Calculated properties

Calculations on the W_{Ni}–V_{Ni} pair in nickel (ground-state configuration along the migration path) with PBEsol (remark: the same calculation in RPBE missed its lab check) yield a diagonal component of the isotropic elastic dipole tensor, P_11 = P_22 = P_33 (positive for lattice expansion) of 1.5 eV.
Calculations on a Re_{Ga} center in gallium phosphide (energetically preferred configuration in each charge state) with DD-r²SCAN (remark: not checked against measurements) yield an elastic dipole P at charge +1, Fermi level at the valence band maximum, with P_ij = P δ_ij (positive for expansion of the host) of 0.5 eV.
Calculations on Se on Ge's site in diamond-cubic Ge (Fd-3m) (in its lowest form at each charge) with r2SCAN yield an elastic dipole P at charge +1, Fermi level at the valence band maximum, with P_ij = P δ_ij (positive for expansion of the host) of 5.3 eV.
With PBEsol, we obtain for a Ge_{i} center in aluminum arsenide (ground-state configuration along the migration path) (remark: not checked against measurements) an elastic dipole P at charge +2, Fermi level at the valence band maximum, with P_ij = P δ_ij (positive for expansion of the host) of 6.9 eV.
Calculations on a Pt_{C} center in cubic diamond (carbon) (energetically preferred configuration in each charge state) with HSE06 yield an elastic dipole P at charge -1, Fermi level at the valence band maximum, with P_ij = P δ_ij (positive for expansion of the host) of 44.1 eV.
With PBEsol, we obtain for a Cd_{Zr} center in rock salt zirconium nitride (Fm-3m) (remark: not checked against measurements) a diagonal component of the isotropic elastic dipole tensor, P_11 = P_22 = P_33 (positive for lattice expansion) of 4.2 eV.
Calculations on a Rh_{Nb} center in niobium with RPBE (remark: the same calculation in PBEsol missed its lab check) yield a diagonal component of the isotropic elastic dipole tensor, P_11 = P_22 = P_33 (positive for lattice expansion) of -5.5 eV.
With DD-r²SCAN, we obtain for a Bi_{Ga} center in gallium arsenide (energetically preferred configuration in each charge state) a one third of the trace of the isotropic elastic dipole tensor, Tr(P)/3, in the 0 charge state (positive if the defect expands the lattice) of 11.1 eV.
Calculations on a Sb_{Ga} center in gallium antimonide (energetically preferred configuration in each charge state) with HSE06 (remark: not checked against measurements) yield an elastic dipole P at charge +1, Fermi level at the valence band maximum, with P_ij = P δ_ij (positive for expansion of the host) of 7.1 eV.